Calculations on the reaction O-[C4H12NSi]* + Mo(NtBu)2(NMe2)2 → O-Mo(NtBu)2(NMe2)* + [C4H12NSi]NMe2 (Mo(NtBu)2(NMe2)2 = bis(tert-butylimido)bis(dimethylamido)molybdenum) at a full inhibitor layer of bis(dimethylamino)dimethylsilane (bound by SiMe2(NMe2)2 + H* → SiC4H12N* + C2H7N; 1.8 per nm²), less one molecule per cell, on amorphous Al2O3 with 7.2 OH per nm² (1.11 nm² cell) with rev-vdW-DF2//r2SCAN+rVV10 (remark: not checked against measurements; one patch of a glass that a learned potential made; other bonds change too; the slab has a lower form) yield a final-state energy with products adsorbed, relative to reactants at infinite separation of 0.36 eV and a reaction energy including product desorption, relative to the separated reactants of 0.31 eV.
Calculations on the reaction HI* → H* + I* on Mo/N-terminated β-Mo2N(001) with r2SCAN+rVV10//rev-vdW-DF2 (remark: not checked against measurements) yield a ΔE_rxn (species adsorbed separately) of -2.51 eV.
Calculations on the reaction Al(acac)(CH3)* → Al(acac)* + CH3* on Ru(0001) (acac: acetylacetonate) with RPBE//rev-vdW-DF2 (remark: this method puts whole depositions too far uphill) yield a ΔE_rxn (species adsorbed separately) of 0.58 eV.
With r2SCAN+rVV10//rev-vdW-DF2, we obtain for the elementary step NH3* + I* → NH2* + HI* on Cu(111) (remark: not checked against measurements) a ΔE_rxn (species adsorbed separately) of 2.29 eV.
With rev-vdW-DF2//r2SCAN+rVV10, we obtain for the reaction Mo(CO)3(cht·H)* + H2 → MoH(CO)3(cht·H)* + H* (with that H on an atom that held the fragment) on amorphous SiO2 with 4.1 OH per nm², carrying the product of O-H* + Mo(cht)(CO)3 → O-Mo(CO)3(cht·H)* (cell footprint 1.45 nm²) (remark: not checked against measurements; a product has no bond to the surface, and might desorb; one patch of a glass that a learned potential made; other bonds change too; the reference surface relaxed to a lower form; the slab has a lower form) a final-state energy with products adsorbed, relative to reactants at infinite separation of 0.15 eV.
Calculations on the reaction C4H12NSi* + H2 → C4H13NSi + H* at a full inhibitor layer of bis(dimethylamino)dimethylsilane (bound by SiMe2(NMe2)2 + H* → SiC4H12N* + C2H7N; 1.7 per nm²) on amorphous HfO2 surface with an OH density of 6.7 nm⁻² (cell footprint 1.19 nm²) with ωB97M-V//r2SCAN+rVV10 (remark: r2SCAN+rVV10 missed its lab check on layers' densities and losses; one patch of a glass that a learned potential made) yield a reaction energy including product desorption, relative to the separated reactants of 2.01 eV.
With r2SCAN+rVV10//rev-vdW-DF2, we obtain for the reaction Ti(N(CH3)2)3(Cp)* → Ti(cyclo[CCHCHCHCH])(N(CH3)2)3* + H* on Al-terminated γ-TiAl(110) (remark: this method puts whole depositions too far uphill; the slab's lower magnetic state isn't used) a ΔE_rxn (species adsorbed separately) of -0.45 eV.
With r2SCAN+rVV10//rev-vdW-DF2, we obtain for the reaction BHBr2* → BHBr* + Br* on Mo(321) (remark: not checked against measurements) a ΔE_rxn (species adsorbed separately) of -1.19 eV.
Calculations on the reaction O-H* + MoCl5 → O-MoCl4* + HCl at a full inhibitor layer of acetic acid (bound by AcOH + OH* → C2H3O2* + H2O; 5.6 per nm²), less one molecule per cell, on Cu2O(100) with 5.6 bridging OH per nm² (a model of copper's native oxide) (1.43 nm² cell) with r2SCAN+rVV10 (remark: not checked against measurements; the separated products may be too high) yield a reaction energy including product desorption, relative to the separated reactants of -1.14 eV.
Calculations on the reaction CO* → C* + O* on Si-terminated PtSi(011) (axes b < a < c) with RPBE//rev-vdW-DF2 (remark: not checked against measurements; the surface itself rearranges) yield a ΔE_rxn (species adsorbed separately) of 1.08 eV.
Calculations on the reaction HfCp(NMe2)3 → C11H22HfN3* + H* (by C-H scission; HfCp(NMe2)3 = (cyclopentadienyl)tris(dimethylamido)hafnium) at a full inhibitor layer of butanal (bound by butanal → C4H7O* + ½ H2; 4.0 per nm²), less one molecule per cell, on bare W(110) (1.48 nm² cell) with r2SCAN+rVV10 (remark: not checked against measurements; other bonds change too) yield a final-state energy with products adsorbed, relative to reactants at infinite separation of -2.13 eV.
With r2SCAN+rVV10//rev-vdW-DF2, we obtain for the reaction RhCl(CO)2* + Zn* → Rh(CO)2* + ZnCl* on Rh(111) (remark: this method puts whole depositions too far uphill; the slab's lower magnetic state isn't used) a ΔE_rxn (species adsorbed separately) of -0.08 eV.
With optB88-vdW//r2SCAN+rVV10, we obtain for the reaction [C3H4F3S]* + MoO2Cl2 → Cl* + [C3H4F3S]MoO2Cl at a full inhibitor layer of CF3C2H4SH (bound by CF3C2H4SH + NH2* → C3H4SF3* + NH3; 3.4 per nm²) on a-Si3N4 slab terminated by NH2 (4.3 nm⁻²) and NH (4.3 nm⁻²) (cell footprint 1.16 nm²) (remark: not checked against measurements; its edge-sharing tetrahedra may be unusually reactive; one patch of a glass that a learned potential made; the slab has a lower form) a final-state energy with products adsorbed, relative to reactants at infinite separation of -0.82 eV and a reaction energy including product desorption, relative to the separated reactants of 0.43 eV.
Calculations on *CH3CH → *CH3C + *H over Ir(111) with rev-vdW-DF2 (remark: not checked against measurements) yield a ΔE_rxn (species adsorbed separately) of -0.97 eV.
With RPBE//rev-vdW-DF2, we obtain for the reaction Si(CH3)(N(C(CH3)(NCH(CH3)2))(CH(CH3)2))* → iPr-amd* + SiCH3* on Co(0001) (iPr-amd: N,N'-diisopropylacetamidinate) (remark: not checked against measurements) a ΔE_rxn (species adsorbed separately) of -0.26 eV.
With RPBE//rev-vdW-DF2, we obtain for the reaction cyclo[CH(SiH3)CHCHCHCH]* → (Cp)* + SiH3* on Si-terminated NiSi2(111) (remark: not checked against measurements) a ΔE_rxn (species adsorbed separately) of -0.23 eV.